Computed values

| Crystal | Symmetry | Method | Result |
|---|---|---|---|
| C6H6Cl2HgN2O | P-1 | r2SCAN+rVV10 | formation energy -0.18 eV per atom |
| Ca2SiB2O7 | P-421m, #113 | r²SCAN | electron mass (in the ab plane) 0.54 m_e; electron mass (along c) 0.84 m_e |
| Np2FrO6 | P-1, #2 | r2SCAN shifted to the HSE06 gap | refractive index at 589 nm (at 60° from a) 1.98; refractive index at 589 nm (at 36° from c) 2.03; refractive index at 589 nm (at 47° from b) 2.06 |
| Ga4MnZnS8 | P-4, #81 | r²SCAN | electrons per atom (filled shells, Zn 3d) 10; band centre from the valence band top (filled shells, Zn 3d) -6.24 eV; electrons per atom (filled shells, Mn 3d) 5.3; band centre from the valence band top (filled shells, Mn 3d) -2.20 eV; electrons per atom (filled shells, Ga 4s) 1.0; band centre from the valence band top (filled shells, Ga 4s) -7.66 eV |